Computed values

We ran r2SCAN on CaAgF3 [Pnma, No. 62] and found that its band-gap shift per unit pressure is -5.8 meV/GPa, its calculated V(dE_g/dV) is 0.40 eV, its calculated hydrostatic deformation potential of the lowest direct gap (dE/d ln V) is 0.32 eV and its bulk modulus B is 68.4 GPa.
We ran r2SCAN on CoRh5S8 [F-43m, No. 216] and found that its band-gap shift per unit pressure is -29.9 meV/GPa, its calculated V(dE_g/dV) is 3.28 eV, its slope of ln(magnetic moment) vs. ln(volume) is 2.10 and its bulk modulus B is 110 GPa.
We ran r²SCAN+U on cobaltomenite (CoSeO3·2H2O) and found that its band-gap shift per unit pressure is -4.8 meV/GPa, its calculated V(dE_g/dV) is 0.24 eV, its calculated hydrostatic deformation potential of the lowest direct gap (dE/d ln V) is 0.25 eV, its slope of ln(magnetic moment) vs. ln(volume) is -0.01 and its bulk modulus B is 49.4 GPa.
When Ca5Si2N6 [C2/m, No. 12] is calculated with r2SCAN, the band-gap shift per unit pressure is 6.4 meV/GPa, the calculated V(dE_g/dV) is -0.66 eV, the calculated hydrostatic deformation potential of the lowest direct gap (dE/d ln V) is -0.29 eV and the bulk modulus B is 103 GPa.
We ran r2SCAN on PbPdSi(P2O7)2 [P2_1/m, No. 11] and found that its band-gap shift per unit pressure is 30.9 meV/GPa, its calculated V(dE_g/dV) is -1.89 eV, its calculated hydrostatic deformation potential of the lowest direct gap (dE/d ln V) is -2.19 eV and its bulk modulus B is 61.0 GPa.
When SrCuSeF [P4/nmm, No. 129] is calculated with r2SCAN, the band-gap shift per unit pressure is 77.7 meV/GPa, the calculated V(dE_g/dV) is -5.13 eV, the calculated hydrostatic deformation potential of the lowest direct gap (dE/d ln V) is -5.13 eV and the bulk modulus B is 66.0 GPa.
We ran r2SCAN on NiScON [P4/mmm, No. 123] and found that its band-gap shift per unit pressure is 0.6 meV/GPa, its calculated V(dE_g/dV) is -0.12 eV, its calculated hydrostatic deformation potential of the lowest direct gap (dE/d ln V) is -0.12 eV, its slope of ln(magnetic moment) vs. ln(volume) is 0.17 and its bulk modulus B is 210 GPa.
We ran r²SCAN+U on trilithium hexafluoroferrate [Pna2_1, No. 33] and found that its band-gap shift per unit pressure is -10.9 meV/GPa, its calculated V(dE_g/dV) is 0.66 eV, its calculated hydrostatic deformation potential of the lowest direct gap (dE/d ln V) is -0.86 eV, its slope of ln(magnetic moment) vs. ln(volume) is 0.00 and its bulk modulus B is 60.2 GPa.
We ran r2SCAN on Ti3SnO7 [P2_1/m, No. 11] and found that its band-gap shift per unit pressure is -13.4 meV/GPa, its calculated V(dE_g/dV) is 2.08 eV, its calculated hydrostatic deformation potential of the lowest direct gap (dE/d ln V) is 2.75 eV and its bulk modulus B is 155 GPa.
We ran r²SCAN+U+rVV10 on Ni(NO3)2·2H2O [P2_1/c, No. 14] and found that its band-gap shift per unit pressure is -32.3 meV/GPa, its calculated V(dE_g/dV) is 1.07 eV, its calculated hydrostatic deformation potential of the lowest direct gap (dE/d ln V) is 0.82 eV, its slope of ln(magnetic moment) vs. ln(volume) is -0.01 and its bulk modulus B is 33.1 GPa.